Simulation summary

SCAN+rVV10 gives a substitutional Ni impurity at the Mn site (Ni(Mn)) in MnBiAsO5 (space group P-1, No. 2) (1-in-4 replacement) (remark: doubtful: it includes the strain energy of another functional's geometry) a substitution energy of 1.40 eV. r²SCAN+rVV10 predicts that Te substituting for Bi in IrAgBi2O8 (space group P2/m) (1 in 4) has a substitution energy of -0.35 eV. DFT-PBEsol predicts that a substitutional C impurity at the N site (C(N)) in Zr6N (space group C2/m, No. 12) (1-in-4 replacement) has a substitution energy of 2.42 eV. r²SCAN+SOC predicts that a substitutional In impurity at the Al site (In(Al)) in V2Rh9Al (space group P4/mmm, No. 123) (1-in-4 replacement) has a substitution energy of 1.22 eV. PET-OMat-S (machine-learned potential) predicts that Li substituting for Cu in AgCuIn4 (space group Cccm) (1 in 6) has a substitution energy of -0.70 eV. r²SCAN+rVV10 predicts that a substitutional C impurity at the N site (C(N)) (5-fold site) in Ca3MnN3 (space group Cmcm, No. 63) (1-in-12 replacement) has a substitution energy of 2.35 eV. DFT-PBEsol gives Au substituting for Ir in IrCo5Ni (space group I4mm) (1 in 5) a substitution energy of 0.63 eV. MACE-MPA-0 (machine-learned potential) gives a substitutional Cu impurity at the Zn site (Cu(Zn)) in Zn2SiO5 (space group Cm, No. 8) (1-in-8 replacement) a substitution energy of 2.28 eV. TM predicts that Pt substituting for Al in chalcopyrite CuAlS2 (space group I-42d) (1 in 8) (remark: doubtful: it includes the strain energy of another functional's geometry) has a substitution energy of 3.80 eV. DFT-PBEsol predicts that Sn substituting for In (site 1 of 4) in In4Al3As6Sb (space group Cm) (1 in 12) (remark: doubtful) has a substitution energy of 0.90 eV. DFT-r2SCAN predicts that a substitutional Sn impurity at the In site (Sn(In)) (4-fold site) in ScIn2S4 (space group Imma, No. 74) (1-in-8 replacement) has a substitution energy of 0.51 eV. DFT-PBEsol predicts that a substitutional In impurity at the Al site (In(Al)) (site 2 of 3) in Ti2Cu3Al3 (space group Pmmm, No. 47) (1-in-12 replacement) has a substitution energy of 0.60 eV. DFT-PBEsol predicts that a substitutional Al impurity at the Ge site (Al(Ge)) in stannite Cu2CoGeS4 (1-in-4 replacement) (remark: not the ground state) has a substitution energy of -1.64 eV. DFT-PBEsol predicts that a substitutional Sb impurity at the As site (Sb(As)) in gamma-SrRh2As2 (1-in-10 replacement) has a substitution energy of 0.51 eV. MACE-MPA-0 (machine-learned potential) gives a substitutional Ge impurity at the Al site (Ge(Al)) in MoCuAl4 (space group I4/mmm, No. 139) (1-in-16 replacement) a substitution energy of 0.32 eV. DFT-r2SCAN gives a substitutional Pb impurity at the Sb site (Pb(Sb)) in Ag5SbS4 (space group Cmc2_1, No. 36) (1-in-4 replacement) a substitution energy of 0.04 eV. PET-OMat-S (machine-learned potential) predicts that a substitutional Zn impurity at the Cd site (Zn(Cd)) in BeCd3Te4 (space group P-43m, No. 215) (1-in-12 replacement) has a substitution energy of 0.00 eV. MACE-MPA-0 (machine-learned potential) predicts that a substitutional Sb impurity at the Si site (Sb(Si)) in YRh4Si2 (space group P4_2/mnm, No. 136) (1-in-8 replacement) has a substitution energy of 1.18 eV. PET-OMAD-S (machine-learned potential) predicts that S substituting for As (site 2 of 2) in In2Al3As4Sb (space group I-4m2) (1 in 12) has a substitution energy of -0.54 eV. SevenNet-l3i5 (machine-learned potential) gives a substitutional Ga impurity at the In site (Ga(In)) in Pt8In2P (space group Cmmm, No. 65) (1-in-6 replacement) a substitution energy of -0.17 eV. r²SCAN+rVV10 predicts that a substitutional P impurity at the N site (P(N)) in LaZrN2 (space group R-3m, No. 166) (1-in-14 replacement) has a substitution energy of 2.13 eV. MS0 gives a substitutional Ba impurity at the Nb site (Ba(Nb)) in NbTe4 (space group C2/c, No. 15) (1-in-6 replacement) (remark: doubtful: it includes the strain energy of another functional's geometry) a substitution energy of -0.47 eV. DFT-HSE06 predicts that a substitutional Sn impurity at the Ti site (Sn(Ti)) (site 1 of 2) in HfTi2VN4 (space group P4mm, No. 99) (1-in-8 replacement) (remark: doubtful: it includes the strain energy of another functional's geometry) has a substitution energy of 3.43 eV. vdW-DF2 predicts that a substitutional Hg impurity at the Al site (Hg(Al)) (site 1 of 2) in Ba2Al3 (space group P-1, No. 2) (1-in-18 replacement) (remark: doubtful: it includes the strain energy of another functional's geometry) has a substitution energy of 0.25 eV.